Simulation summary

Within transition-state theory on optB88-vdW//r²SCAN+rVV10 (no better than guessing on published processes), the initial uptake of tetrakis(dimethylamido)hafnium after the inhibitor trimethoxy(propyl)silane (100 Pa; a full layer wherever it stays) on bare W(110) versus methylated amorphous SiO2 (SiOCH model) with 2.8 Si-CH3 per nm² and 1.4 OH per nm² (precursor pressure at the surface 10 Pa) (remark: r2SCAN+rVV10 missed its lab check on sticking probabilities; first steps on ideal surfaces, not a film's selectivity; one patch of a glass that a learned potential made; the slab may have a lower form; this approach missed its lab check on selectivity) is found to have a log10 of the W(110)/SiOCH uptake rate ratio at 150 °C of -14.8.